compound & case & method & remark & result \\
\hline
amorphous Ga-Zn oxide (Ga:Zn = 1:2) & Zn atom (bonded to 3 O; to 4 O without the defect; 2.38 Å from the defect) at an O vacancy holding one H (charge +1; as H on metal; the missing O was bonded to 4 Zn; nearest metals Zn at 1.7 Å, Zn at 1.9 Å, Zn at 2.1 Å, Zn at 2.4 Å and Zn at 3.4 Å) & HSE06 on r2SCAN geometries & such values missed their lab check; a learned potential made the glass & quadrupole coupling C_Q of ⁶⁷Zn 47.5 MHz \\
amorphous In-Zn oxide (In:Zn = 1:5) & Zn atom (with a share of the trapped electrons; neighbours O at 1.95, 1.95 and 2.07 Å; nearest metal In at 2.68 Å; 1.95 Å from the defect) at an O vacancy (charge 0; the missing O was bonded to 2 In and 2 Zn; nearest metals In at 1.2 Å, Zn at 2.0 Å, In at 2.5 Å, Zn at 2.7 Å and Zn at 3.6 Å) & r2SCAN meta-GGA & such values missed their lab check; a learned potential made the glass & quadrupole coupling C_Q of ⁶⁷Zn 18.9 MHz; field-gradient asymmetry η 0.75 \\